DFT results

r²SCAN+rVV10 predicts that a free-standing (111) film of 8 cation layers cut from polar orthorhombic (Pca21) Hf0.5Zr0.5O2 (polar axis c, Hf and Zr in alternate planes, in-plane lattice relaxed, with areas as cut, bare) (remark: not checked against measurements) has a lower principal in-plane strain from the bulk's lattice (positive if tensile) of -0.70 % and a higher principal in-plane strain from the bulk's lattice (positive if tensile) of -0.46 %.
r²SCAN+rVV10 predicts that an unsupported (101) nanosheet comprising 8 cationic layers of t-ZrO2 (P42/nmc) (indexed using lattice constants 3.6 × 3.6 × 5.2 Å, uncoated, variable-cell relaxation in plane, as-cut area basis) (remark: not checked against measurements) has a lower principal in-plane strain from the bulk's lattice (positive if tensile) of -2.35 %, a higher principal in-plane strain from the bulk's lattice (positive if tensile) of -1.49 % and an energy gained by relaxing the in-plane lattice of 16.7 meV per cation.
r²SCAN+rVV10 predicts that a free-standing (100) film of 8 cation layers cut from polar orthorhombic (Pca21) HfO2 (polar axis c, in-plane lattice relaxed, with areas as cut, bare) (remark: not checked against measurements) has a lower principal in-plane strain from the bulk's lattice (positive if tensile) of -2.94 %, a higher principal in-plane strain from the bulk's lattice (positive if tensile) of 3.02 % and an energy gained by relaxing the in-plane lattice of 33.0 meV per cation.